Computed values

When a Cl atom (in Cl2Ti; bonded to Ti, and to Ru of the surface; one of 2 alike) of the adsorbed product of the step TiCl3* → TiCl2* + Cl* (earlier: TiCl4 dissociates at its bond to Cl) on bare Ru(0001) (coverage 0.99 per nm²) is calculated with RPBE ΔSCF on r²SCAN+rVV10 geometries (remark: not checked against measurements; the product may have lower forms), the core-level Cl 2p3/2 binding-energy shift (relative to Cl bonded to Ti in gaseous TiCl4, after adding the adsorbate-free surface's work function) is -2.36 eV.
When the short-circuited VN(111)/wz-Al₀.₆₇Sc₀.₃₃N(0001)/VN(111) heterostructure with each electrode terminated by its N plane (8 cation planes thick, ordered alloy with zigzag chains of the rarer cation, rock-salt VN strained to fit the film, abrupt single-domain model) is calculated with spin-polarized r²SCAN+rVV10 on geometries relaxed without spin (remark: the same calculation in r2SCAN+rVV10 missed its lab check; an electrode reconstructed; sensitive to spin; includes any change in the interface's bonding), the change in the electron barrier on polarization switching (pointing away from the electrode minus toward it) is -0.02 eV.
We ran HSE06 on r²SCAN geometries on a Ga atom (bonded to 4 O; 3.70 Å from the defect) at interstitial H (charge -1; as H on metal; nearest metals In at 1.8 Å, In at 2.1 Å, In at 2.9 Å, In at 2.9 Å and In at 3.2 Å) in a-InGaZnO (In:Ga:Zn = 10:1:1) (remark: such values missed their lab check; a learned potential made the glass; usually not the lowest form at this charge) and found that its quadrupole coupling C_Q of ⁷¹Ga is -10.3 MHz.
We ran r2SCAN on a Ga atom (bonded to 4 O; 2.90 Å from the defect) at interstitial H (charge +1; as a hydroxyl; nearest metals In at 2.7 Å, Ga at 2.9 Å, In at 2.9 Å, Ga at 3.2 Å and Ga at 3.3 Å) in a-InGaZnO (In:Ga:Zn = 1:2:1) (remark: such values missed their lab check; a learned potential made the glass; includes a lasting rearrangement of the glass; the sign means little, as η is near 1) and found that its quadrupole coupling C_Q of ⁷¹Ga is 8.7 MHz and its field-gradient asymmetry η is 0.95.
When an O atom (in C7H9O2Si; bonded to C and Si; accepting an H bond from O) of the adsorbed product of the step O-SiPh(OMe)2* + H2O → O-SiPh(OH)(OMe)* + MeOH (earlier: SiPh(OMe)3 binds at O-H and loses OMe as MeOH) on α-cristobalite SiO2(101) with 4.9 single silanols per nm² (coverage 0.61 per nm²) is calculated with r²SCAN ΔSCF on r²SCAN+rVV10 geometries (remark: its lab check passed, but had no case like this; the product may have lower forms), the core-level O 1s binding energy (from the vacuum level of the adsorbate-free surface, calibrated to one measured line) is 538.00 eV, the core-level O 1s binding-energy shift (relative to the substrate's own line) is 0.03 eV, the initial-state part of the O 1s shift (relative to the substrate's own line) is 0.06 eV and the final-state (screening) part of the O 1s shift (relative to the substrate's own line) is -0.03 eV.
When the gas-phase reaction WF4 + H2 → WHF3 + HF is calculated with transition-state theory on ωB97M-V//PBE0-D3(BJ) (remark: not checked against measurements; spin-contaminated; the products need a change of spin; oxidative addition wasn't searched), the log10 of the rate per molecule in s⁻¹ under 100 Pa of the co-reactant (200 °C) is -10.5, the log10 of the rate per molecule in s⁻¹ under 100 Pa of the co-reactant (300 °C) is -7.9 and the log10 of the rate per molecule in s⁻¹ under 100 Pa of the co-reactant (400 °C) is -6.1.
We ran HSE06 on r²SCAN geometries on an In atom (bonded to 5 O; 3.25 Å from the defect) at an O vacancy (charge 0; the missing O was bonded to 2 In and 2 Zn; nearest metals Zn at 1.7 Å, In at 1.8 Å, In at 2.0 Å, Zn at 2.4 Å and Zn at 3.1 Å) in a-InGaZnO (In:Ga:Zn = 5:1:6) (remark: such values missed their lab check, which had only other elements; a learned potential made the glass) and found that its quadrupole coupling C_Q of ¹¹⁵In is -166 MHz.
When the etch step (*Si)2SiF2 + HF(g) → (*Si)SiF3 + *SiH (HF breaking the Si-Si back bond; once the site has reacted with 1 F2) on Si(111):F with one F per top Si (1.15 nm² cell) is calculated with r²SCAN+rVV10 (remark: an adsorbed atom starts beneath the surface), the zero-point correction to the activation barrier (from the adsorbed state) is -0.10 eV, the zero-point correction to the transition-state energy (relative to the separated reactants) is -0.04 eV and the zero-point correction to the adsorption energy before reaction is 0.06 eV.
We ran r²SCAN+rVV10 on an N atom (bonded to 3 Si, and to Al of the surface) of intact adsorbed trisilylamine on amorphous Al₂O₃ surface with F at an areal density of 7.2 atoms/nm² (coverage 0.90 per nm²) (remark: one small patch, and a learned potential made the glass; the surface is metastable, as it has a lower form) and found that its shortest bond length N-Si is 1.81 Å, its longest bond length N-Si is 1.83 Å, its bond length N-Al (to the surface) is 2.05 Å and its height above the adsorbate-free surface's top heavy atom is 0.4 Å.
We ran RPBE//rev-vdW-DF2 on the elementary step CH₃CH₂C(O)CCCHCHCH* + O* → CH₃CH₂C(O)CCCHCHC* + OH* on Mo(321) (remark: not checked against measurements) and found that its reaction energy (each species adsorbed separately) is 0.08 eV.
We ran PBEsol on Ge (space group Fd-3m) (in uniaxial strain normal to (110), lateral lattice held) and found that its true tensile stress (at 1.2% tensile strain) is 1.59 GPa, its true tensile stress (at 3% tensile strain) is 3.72 GPa, its true tensile stress (at 6% tensile strain) is 6.81 GPa, its true tensile stress (at 9% tensile strain) is 9.20 GPa, its true tensile stress (at 12% tensile strain) is 11.0 GPa and its true tensile stress (at 15% tensile strain) is 12.6 GPa.
We ran ωB97M-V with measured sublimation enthalpies and rev-vdW-DF2's formation energy of the solid on the reaction 8 AlH3(N(CH3)3)(g) + TaBr5(g) → Al3Ta(s) + 5 AlH2Br(g) + 8 N(CH3)3(g) + 7 H2(g) (remark: this method missed its lab check) and found that its reaction enthalpy at 298 K is 1.66 eV.
We ran DD-RSH-CAM on the point defect C_O in bixbyite Y₂O₃ (remark: a further charge may be stable) and found that its highest stable charge is 4 e and its lowest stable charge is -2 e.
When the intermediate in the aqueous cleavage of the Si-C bond of Si(OH)F2-CH3 (a cluster model of a low-k organosilicate) by HF (3 further explicit waters, etchant at 1 mol/L, associative path; at this point: adduct) is calculated with ωB97M-V/SMD//B3LYP-D4, the Si-C Wiberg bond order (bond to the leaving group) is 0.80, the intrinsic atomic orbital charge on the central Si is 1.94 e and the intrinsic atomic orbital charge on the leaving C is -0.94 e.
We ran rev-vdW-DF2//r²SCAN+rVV10 on bis(ethylcyclopentadienyl)ruthenium adsorbed on amorphous MoO₃ with an OH density of 4.1 nm⁻², as a model of native Mo oxide (1.46 nm² cell) (remark: not checked against measurements; an electron probably moves on adsorption; its electronic state is in doubt; one patch of a glass that a learned potential made; the adsorbed molecule is an ion) and found that its molecular adsorption energy (negative if bound) is -1.18 eV.
We ran r2SCAN on Co on In's site in zinc-blende InP (space group F-43m) (charge -1, 3 unpaired electrons) and found that its distance from Co to P (the 4 nearest P) is 2.33 Å and its stretching force constant between Co and P (the 4 nearest P) is 4.4 eV/Å².